DFT results

crystal  symmetry  method  result
Ga2TaNbO8  Cm  DFT (PBEsol)  shear modulus (Hill average) 64.75 GPa; Young's modulus (Hill average) 174.0 GPa; highest zone-centre vibration of the computed cell 918.2 cm⁻¹; energy of mixing from GaNbO4 and GaTaO4 in the C2/m structure 0.150 meV/atom; Poisson's ratio (Hill average) 0.343; longitudinal speed of sound in a polycrystal 6.715 km/s
rutile VO2  -  DFT (PBEsol)  density of states within about 0.2 eV of the Fermi level 0.507 states/eV per atom; spin polarisation near the Fermi level 82.80 %; largest spin moment on one atom 0.802 μB